Computed values

Q: What does TASK give for a Si dangling bond (backed by two O and one Si) with added S near the interface of SiO2 on Si(110) (a-SiO2 side of interface 1, d = 1.4 Å) (remark: one site in one model; a metastable level in HSE06; a lower structure may be missing; the passivant also bonds to other atoms; the same calculation in HSE06 missed its lab check)?
A: The transition level above valence band of Si (+1/0) is 0.09 eV.